With PW6B95-D3(BJ)//ωB97X-D3(BJ), we obtain for the reactant complex of the gas-phase oxidative addition Ru(Me-amd)2(CO) + CH4 → RuH(Me-amd)2(CH3)(CO) (singlet; Me-amd: N,N'-dimethylacetamidinate) (remark: not checked against measurements) an enthalpy relative to the separated reactants at 298 K of -20.0 kJ/mol. With PW6B95-D3(BJ)//ωB97X-D3(BJ), we obtain for the product complex of the gas-phase protolysis Sc(N(CH₃)₂)3 + HI → Sc(N(CH₃)₂)2I + HN(CH₃)₂ (singlet spin state) (remark: not checked against measurements) an enthalpy relative to the separated reactants at 298 K of -256.9 kJ/mol. With PW6B95-D3(BJ)//ωB97X-D3(BJ), we obtain for a reaction intermediate of RuCl₂(CO)₂ + N₂H₄ → Ru(NH₂)₂Cl₂(CO)₂ (oxidative addition, gas phase) (singlet spin state, old bonds retained alongside the new) (remark: not checked against measurements) an enthalpy relative to the separated reactants at 298 K of -192.9 kJ/mol. Calculations on the product complex of the gas-phase ligand exchange SnCl2 + SiH2I2 → SnClI + SiH2ClI (singlet) with PBE0-D3(BJ)//ωB97X-D3(BJ) (remark: not checked against measurements) yield an enthalpy relative to the separated reactants at 298 K of -55.9 kJ/mol. With PBE0-D3(BJ)//ωB97X-D3(BJ), we obtain for an intermediate of the gas-phase ligand exchange Rh(CH2CHCH2)3 + Al(N(CH3)2)3 → Rh(CH2CHCH2)2(N(CH3)2) + Al(CH2CHCH2)(N(CH3)2)2 (singlet spin state, old bonds retained alongside the new) (remark: not checked against measurements) an enthalpy relative to the separated reactants at 298 K of -34.8 kJ/mol. Calculations on the reactant complex of the gas-phase protolysis MnCp2 + CH3C(O)OH → Mn(CH3C(O)O)Cp + CpH (sextet) with PBE0-D3(BJ)//ωB97X-D3(BJ) (remark: not checked against measurements; a ground state's spin is unsure) yield an enthalpy relative to the separated reactants at 298 K of -30.7 kJ/mol. With ωB97M-V//ωB97X-D3(BJ), we obtain for the post-reactive complex for IrH₃F₃ + AlH₃ → IrH₄F₂ + AlH₂F (ligand exchange, gas phase) (spin quartet) (remark: not checked against measurements; a species has a lower, rearranged form; strong spin-orbit coupling is left out; a species is a high-lying quartet, not what would really form) an enthalpy relative to the separated reactants at 298 K of -457.1 kJ/mol. Calculations on the TiF₄···SiHCl reactant complex on the gas-phase insertion pathway to Ti(SiHClF)F₃ (singlet spin state) with ωB97M-V//ωB97X-D3(BJ) (remark: not checked against measurements) yield an enthalpy relative to the separated reactants at 298 K of -47.6 kJ/mol. With PBE0-D3(BJ)//ωB97X-D3(BJ), we obtain for the encounter complex of YCl₃ and CH₃CH(CH₃)OH in the gas-phase protolysis yielding Y(CH₃CH(CH₃)O)Cl₂ and HCl (singlet spin state) (remark: not checked against measurements) an enthalpy relative to the separated reactants at 298 K of -143.5 kJ/mol. Calculations on the reactant complex of the gas-phase abstraction Zn(CH3)2 + NH2 → Zn(CH2)(CH3) + NH3 (doublet) with ωB97M-V//ωB97X-D3(BJ) (remark: not checked against measurements) yield an enthalpy relative to the separated reactants at 298 K of -55.0 kJ/mol. Calculations on the reactant complex of the gas-phase ligand exchange MoH(O)2Cl + BH3 → MoH2(O)2 + BH2Cl (singlet) with PW6B95-D3(BJ)//ωB97X-D3(BJ) (remark: not checked against measurements) yield an enthalpy relative to the separated reactants at 298 K of -148.2 kJ/mol. With ωB97M-V//ωB97X-D3(BJ), we obtain for the product complex of the gas-phase protolysis Cu(P(CH3)3)(acac) + HCl → Cu(P(CH3)3)Cl + Hacac (singlet; Hacac: acetylacetone (enol), acac: acetylacetonate) (remark: not checked against measurements) an enthalpy relative to the separated reactants at 298 K of -87.0 kJ/mol. Calculations on a gas-phase ligand-exchange intermediate (reactants TiHF₃ + AlH₃, products TiH₂F₂ + AlH₂F) (singlet spin state, old bonds retained alongside the new) with r2SCAN-D4//ωB97X-D3(BJ) (remark: not checked against measurements) yield an enthalpy relative to the separated reactants at 298 K of -114.5 kJ/mol. With r2SCAN-D4//ωB97X-D3(BJ), we obtain for the reactant complex of the gas-phase protolysis Ta(CH3O)3F2 + CH3OH → Ta(CH3O)4F + HF (singlet) (remark: not checked against measurements) an enthalpy relative to the separated reactants at 298 K of -74.6 kJ/mol. Calculations on an intermediate of the gas-phase ligand exchange Ni(EtCp)2 + Al(CH3)3 → Ni(EtCp)(CH3) + Al(EtCp)(CH3)2 (spin triplet, original bonds retained alongside the new ones) with PW6B95-D3(BJ)//ωB97X-D3(BJ) (remark: not checked against measurements) yield an enthalpy relative to the separated reactants at 298 K of 7.2 kJ/mol. Calculations on the reactant complex of the gas-phase addition MoOCl4 + SiH3N(CH3)2 → Mo(N(CH3)2)(SiH3O)Cl4 (singlet spin state) with r2SCAN-D4//ωB97X-D3(BJ) (remark: not checked against measurements) yield an enthalpy relative to the separated reactants at 298 K of -28.3 kJ/mol.